* SnPbSi (Pm): PBE ρ_calc 6.009 g/cm^3, average nearest-neighbor distance ⟨d_NN⟩ 2.648 Å, unit cell dimension a 6.476 Å, b 4.485 Å, c 13.47 Å, interaxial angle β in the conventional cell 90.18 deg
* Sb₂RhCoO₆ (P4mm): rev-vdW-DF2 ρ_calc 7.055 g/cm^3, average nearest-neighbor distance ⟨d_NN⟩ 2.004 Å, unit cell dimension a 3.803 Å, c 8.159 Å, Rh-site bond length averaged over the 6 nearest neighbours 1.998 Å
* zinc aluminum selenide (Ama2): PBE ρ_calc 4.143 g/cm^3, average nearest-neighbor distance ⟨d_NN⟩ 2.413 Å, unit cell dimension a 7.957 Å, b 7.955 Å, c 11.03 Å [experiment: ZnAl2Se4 (chalcopyrite type, I-4): density 4.37 g/cm³]
* Na₂Fe₃P₂Cl₂ (C2/c): PBEsol ρ_calc 3.695 g/cm^3, average nearest-neighbor distance ⟨d_NN⟩ 2.403 Å, unit cell dimension a 5.227 Å, b 25.98 Å, c 5.261 Å, interaxial angle β in the conventional cell 119.4 deg
* NbSTe (R3m): r2SCAN+D3(BJ) ρ_calc 6.016 g/cm^3, average nearest-neighbor distance ⟨d_NN⟩ 2.582 Å, unit cell dimension a 3.508 Å, c 19.62 Å, Nb-site bond length averaged over the 3 nearest neighbours 2.470 Å
* SrAl₂TiO₆ (R32): PBE ρ_calc 4.555 g/cm^3, average nearest-neighbor distance ⟨d_NN⟩ 1.918 Å, unit cell dimension a 5.242 Å, c 13.12 Å, Ti-site bond length averaged over the 3 nearest neighbours 1.913 Å
* MgZn₂O₃ (Imm2): PBE ρ_calc 4.566 g/cm^3, average nearest-neighbor distance ⟨d_NN⟩ 1.991 Å
* Sr₂ZrTiO₆ (Pmm2): PBEsol ρ_calc 5.204 g/cm^3, average nearest-neighbor distance ⟨d_NN⟩ 2.079 Å, unit cell dimension a 4.010 Å, b 7.954 Å
* BaSrCdAs2 (P3m1): PBEsol ρ_calc 5.420 g/cm^3, average nearest-neighbor distance ⟨d_NN⟩ 2.980 Å, unit cell dimension a 4.610 Å, c 8.109 Å, Cd-site bond length averaged over the 3 nearest neighbours 2.750 Å
* Hf₃O (R3̄c): PBE ρ_calc 13.15 g/cm^3, average nearest-neighbor distance ⟨d_NN⟩ 2.256 Å, unit cell dimension a 5.597 Å, Hf-site bond length averaged over the 2 nearest neighbours 2.256 Å
* BaSrZr2O6 (Fm-3m), -0.8% biaxial strain in the (001) plane: LDA ρ_calc 6.021 g/cm^3, average nearest-neighbor distance ⟨d_NN⟩ 2.221 Å, shortest Ba–X distance (X in the first shell) 2.894 Å, maximum first-shell Ba–neighbour separation r_max 2.912 Å, lattice strain perpendicular to the (001) planes 0.392 %
* Sn₃SiSe₈ (P3̄m1): PBE+D3(BJ) ρ_calc 5.765 g/cm^3, average nearest-neighbor distance ⟨d_NN⟩ 2.669 Å, unit cell dimension a 3.747 Å, c 24.07 Å, Si-site bond length averaged over the 6 nearest neighbours 2.560 Å
* Ag2Sb (P4/nmm): PBEsol ρ_calc 9.242 g/cm^3, average nearest-neighbor distance ⟨d_NN⟩ 2.804 Å, unit cell dimension a 4.248 Å, c 6.720 Å, mean distance between the Ag site and its first-shell neighbors 2.928 Å
* Mg₆ZnS₇ (I4̄m2): LDA ρ_calc 2.409 g/cm^3, average nearest-neighbor distance ⟨d_NN⟩ 2.400 Å, unit cell dimension a 3.921 Å, c 39.06 Å, Mg-site bond length averaged over the 4 nearest neighbours 2.420 Å
* dinickel germanide (P6₃/mmc): PBE ρ_calc 8.802 g/cm^3, average nearest-neighbor distance ⟨d_NN⟩ 2.401 Å, unit cell dimension a 4.031 Å, c 5.095 Å, Ge-site bond length averaged over the 11 nearest neighbours 2.545 Å [experiment: a = 3.96 Å (NiAs type)]
* Fe₃Co₂Mn (P4/mmm): PBE ρ_calc 8.261 g/cm^3, average nearest-neighbor distance ⟨d_NN⟩ 2.452 Å, unit cell dimension a 2.831 Å, c 8.536 Å, Mn-site bond length averaged over the 12 nearest neighbours 2.576 Å
* scandium oxide (P6/mmm): PBEsol ρ_calc 3.145 g/cm^3, average nearest-neighbor distance ⟨d_NN⟩ 2.112 Å, unit cell dimension a 5.484 Å, c 2.796 Å, Sc-site bond length averaged over the 6 nearest neighbours 2.112 Å [experiment: Sc2O3 (cubic, Ia-3): density 3.841 g/cm³ (theoretical density)]
* MnFe₄Pd₅ (P2/m): PBEsol ρ_calc 10.04 g/cm^3, average nearest-neighbor distance ⟨d_NN⟩ 2.626 Å, unit cell dimension a 6.521 Å, b 2.704 Å, c 7.848 Å, interaxial angle β in the conventional cell 104.4 deg
* Hf₃TiS₃Se₅ (P3m1): PBE+D3(BJ) ρ_calc 6.639 g/cm^3, average nearest-neighbor distance ⟨d_NN⟩ 2.576 Å, unit cell dimension a 3.624 Å, c 23.62 Å, Ti-site bond length averaged over the 6 nearest neighbours 2.574 Å
* Al4Se3S (Cm): r2SCAN+D3(BJ) ρ_calc 3.252 g/cm^3, average nearest-neighbor distance ⟨d_NN⟩ 2.390 Å, unit cell dimension a 16.43 Å, b 3.693 Å, c 6.394 Å, interaxial angle β in the conventional cell 97.36 deg
* Ta₃Hf₂N₅ (Amm2): r2SCAN ρ_calc 14.38 g/cm^3, average nearest-neighbor distance ⟨d_NN⟩ 2.231 Å, unit cell dimension a 2.888 Å, b 2.988 Å, c 25.95 Å, Hf-site bond length averaged over the 6 nearest neighbours 2.276 Å
* HfTiCN (R3m): PBEsol ρ_calc 9.761 g/cm^3, average nearest-neighbor distance ⟨d_NN⟩ 2.184 Å, unit cell dimension a 3.132 Å, c 30.33 Å, Ti-site bond length averaged over the 6 nearest neighbours 2.183 Å
* ZrTa₂IrCo₈ (Cm): PBE ρ_calc 12.21 g/cm^3, average nearest-neighbor distance ⟨d_NN⟩ 2.563 Å, unit cell dimension a 9.044 Å, b 5.249 Å, c 6.399 Å, interaxial angle β in the conventional cell 90.33 deg
* V₄ZnPbC₂ (P6̄m2): PBE ρ_calc 7.802 g/cm^3, average nearest-neighbor distance ⟨d_NN⟩ 2.249 Å, unit cell dimension a 3.056 Å, c 13.16 Å, V-site bond length averaged over the 3 nearest neighbours 2.043 Å
* chalcopyrite CuInSe2 (I-42d): PBE ρ_calc 5.481 g/cm^3, average nearest-neighbor distance ⟨d_NN⟩ 2.500 Å, unit cell dimension a 5.872 Å, c 11.82 Å, In-site bond length averaged over the 4 nearest neighbours 2.658 Å [experiment: density 5.77 g/cm³ (chalcopyrite), a = 5.78, c = 11.6 Å (chalcopyrite, 300 K)]
* Rb2ScAgCl6 (P4/mmm): PBEsol ρ_calc 3.277 g/cm^3, average nearest-neighbor distance ⟨d_NN⟩ 2.696 Å, unit cell dimension a 7.356 Å, c 5.025 Å, Rb-site bond length averaged over the 12 nearest neighbours 3.639 Å
* CaCu5-type YNi₅: PBEsol ρ_calc 8.127 g/cm^3, average nearest-neighbor distance ⟨d_NN⟩ 2.458 Å, unit cell dimension a 4.809 Å, c 3.902 Å, mean distance between the Ni site and its first-shell neighbors 2.398 Å [experiment: density 7.76 g/cm³ (CaCu5 type, X-ray density from lattice constants), a = 4.891, c = 3.961 Å (CaCu5 type)]
* MoNbN₂ (P321): PBEsol ρ_calc 8.259 g/cm^3, average nearest-neighbor distance ⟨d_NN⟩ 2.041 Å, unit cell dimension a 5.137 Å, c 5.724 Å, mean distance between the Mo site and its first-shell neighbors 2.106 Å
* In₃AlP₄ (I4̄3m): PBEsol ρ_calc 5.357 g/cm^3, average nearest-neighbor distance ⟨d_NN⟩ 2.537 Å, unit cell dimension a 6.746 Å, P-site bond length averaged over the 2 nearest neighbours 2.587 Å
* Pt₂Rh (P3̄m1): PBE ρ_calc 18.06 g/cm^3, average nearest-neighbor distance ⟨d_NN⟩ 2.743 Å, unit cell dimension a 2.778 Å, c 6.785 Å, Rh-site bond length averaged over the 12 nearest neighbours 2.760 Å
* body-centered cubic silver: r2SCAN ρ_calc 10.29 g/cm^3, average nearest-neighbor distance ⟨d_NN⟩ 2.828 Å, unit cell dimension a 3.266 Å, minimum distance from Ag to any other atom 2.828 Å [experiment: Ag (phase not stated): density 10.5 g/cm³ (293 K, cubic)]
* Zr3AlN (Pm-3m): PBEsol ρ_calc 6.068 g/cm^3, average nearest-neighbor distance ⟨d_NN⟩ 2.391 Å, unit cell dimension a 4.416 Å, Zr-site bond length averaged over the 2 nearest neighbours 2.208 Å